Calculated properties

precursor complex in the gas-phase ligand metathesis of Si(CH3)4 with AlCl3 giving SiCl(CH3)3 and Al(CH3)Cl2, spin multiplicity 1 by ωB97X-D3(BJ) → relative entropy at 298 K and 1 bar (vs. separated reactants) -144.8 J/(mol K), net Hirshfeld charge on the first reactant moiety 0.27 e
P substituting for Co at the coincidence interface of Si-terminated CoSi2(111) with N-terminated WC-type TaN(0001), area per solute 0.86 nm², supercell with 7:12 surface cells, rotation angle 10.9°, in-plane strains in TaN of -2.2% and -2.2% by r2SCAN (remark: not checked against measurements; an idealized interface, with no sites tried inside the TaN; a lower structure may exist; the clean interface may be only metastable) → E_seg at the most stable segregation site, relative to a substitutional site in bulk CoSi2 (negative if bound) -0.51 eV
4H-SiC (No. 186), Rh substitutional on C (Rh_C), polytype 4H, cubic (k) C site, charge state +1, direction-averaged, carrier scattering of phonons omitted by PBEsol (partly with r2SCAN force constants) + T-matrix and Boltzmann transport (remark: the same calculation in r2SCAN missed its lab check on dopants that give free carriers; the defect's scattering is probably a little low; from a small supercell, whose images affect the defect strongly) → k_L (300 K, defect conc. 1e17 cm⁻³) 419 W m-1 K-1, lattice thermal conductivity κ_L (300 K, 1e18 defects/cm³) 384 W m-1 K-1, phonon thermal conductivity at 300 K and a defect density of 1 × 10¹⁹ cm⁻³ 280 W m-1 K-1, lattice thermal conductivity at 300 K for a defect concentration of 1 × 10²⁰ cm⁻³ 124 W m-1 K-1
N on O's site in amorphous In-Ga-Zn oxide (In:Ga:Zn = 5:1:6), at an O site originally bonded to Ga at 1.82 Å, Zn at 1.85 Å, In at 2.06 Å by r2SCAN (remark: a learned potential made the glass; not checked against measurements, and a related check on crystals missed; a single hole may be bound too weakly; one site in one model) → (+/0) CTL below the CBM 0.35 eV, (0/−) CTL below the CBM 0.20 eV, (+/0) CTL above the VBM 0.54 eV, (0/−) CTL above the VBM 0.69 eV